Computed values

When Ruddlesden-Popper Sr3Zr2O7 ((001) film at +2% biaxial strain, space group Cmc21, the ideal Ruddlesden-Popper cell's axes a ≤ b) is calculated with DFT-LDA (remark: not checked against measurements), the avg. Zr polar shift ∥ a is 0.034 angstrom, the site-averaged Zr polar displacement δ_b is 0.034 angstrom, the polar displacement parallel to c averaged over zirconium sites is 0.000 angstrom and the polarization estimated from nominal ionic charges is 9.3 μC cm⁻².